Calculated properties

We ran HISS on As-on-Ga substitution close to the Al2O3/In0.5Ga0.5As(110) heterointerface (9.1 Å deep in In0.5Ga0.5As at the lower interface 2, In0.5Ga0.5As(110)/Al2O3, 4 As neighbours) (remark: one site in one model; shallow levels aren't counted) and found that its preferred charge state in the p-type limit (Fermi level at the In0.5Ga0.5As VBM) is 2 e and its stable charge state at the CBM of In0.5Ga0.5As is 0.00 e.